Mg on C's site in C in Fd-3m (charge -2) was studied in PBEsol (partly with r²SCAN force constants) + T-matrix (remark: not checked against measurements; from a small supercell, whose images affect the defect strongly), where its frequency of resonant phonon scattering equals 9.2 THz. Bi replacing C (BiC) in 3C-SiC (in the q = +1 charge state) was studied in r²SCAN + T-matrix (remark: not checked against measurements; the defect's scattering is probably a little low; a weak resonance can come from the cell's size), where its frequency of resonant phonon scattering equals 3.1 THz. Within r²SCAN + T-matrix, W replacing B (WB) in zinc-blende BN (+1 charge state with 2 unpaired e⁻) (remark: not checked against measurements; the defect's scattering is probably a little low; a weak resonance can come from the cell's size; leaves out scattering by the defect's spin or reorientation) is found to have a frequency of resonant phonon scattering of 3.7 THz.